Simulation summary

crystal	symmetry	system	method	remark	result
ZnLaPN	R3m	-	DFT-PBEsol	-	atomic volume 19 Å3/atom
scandium monosulfide	P-6m2	using the ScSe cell parameters	DFT-r2SCAN	-	average distance from each atom to its closest neighbor 2.765 Å; ⟨d⟩ from the S site to its 6 NNs 2.765 Å
ZnCu<sub>2</sub>Hf<sub>3</sub>	P4/mmm	-	DFT-PBEsol	without LO-TO splitting	highest phonon wavenumber at q = 0 (without LO–TO splitting) 171 1/cm
InCu	P63/mmc	-	PET-OMat-S (machine-learned potential)	without LO-TO splitting	highest phonon wavenumber at q = 0 (without LO–TO splitting) 223 1/cm
AlIn<sub>7</sub>P<sub>8</sub>	R3m	-	DFT-r2SCAN	-	harmonic average of the effective mass of holes over crystal directions 0.215 m₀
In<sub>2</sub>Nb	P4/mmm	-	r2SCAN+D3(BJ)	-	atomic volume 21 Å3/atom
Ga<sub>3</sub>AuCa<sub>2</sub>	Cm	-1.6% [001] uniaxial strain	DFT-HSE06	-	atomic volume 21 Å3/atom
Co<sub>4</sub>YMg	F-43m	-	DFT-HSE06	doubtful: the run may have ended in a false, metastable or unconverged electronic or spin state	elastic stiffness constant C<sub>11</sub> -239.9 GPa; elastic stiffness constant C<sub>12</sub> 163.4 GPa; elastic stiffness constant C<sub>44</sub> -191.3 GPa
cesium lead trichloride	R-3c	-	SCAN+rVV10	-	calculated band gap 2.4 eV
germanium carbide	P4<sub>2</sub>/mnm	-	DFT-HSE06	-	calculated band gap 3.0 eV
SnGe	Pmna	-1% [010] uniaxial strain	DFT-r2SCAN	-	min. optical phonon freq. at Γ (imag. as negative) 37.78 1/cm
Al<sub>2</sub>GaIn<sub>2</sub>P<sub>5</sub>	R3m	-	DFT-r2SCAN	-	atomic volume 22 Å3/atom
Zn2VO4	Fd-3m	-	DFT (LDA)	-	maximum local spin moment 1.052 μ_B
NiFeMn<sub>2</sub>	Pmm2	at 6 GPa	MACE-MPA-0 (machine-learned potential)	-	atomic volume 11 Å3/atom
strontium metavanadate	C2/m	+1.6% (010) biaxial strain	r2SCAN+D3(BJ)	-	min. optical phonon freq. at Γ (imag. as negative) 85.31 1/cm; average ε<sub>∞</sub> 4.511; n<sub>avg</sub> (long-wavelength limit, mean over directions) 2.124
BiCdO<sub>2</sub>I	I4mm	-	DFT-HSE06	-	reflectivity R(λ = 589 nm) 17.50 %; index of refraction n for 589 nm light 2.439; extinction coefficient at 589 nm 0.000; index of refraction n for 193 nm light 2.328; extinction coefficient at 193 nm 1.266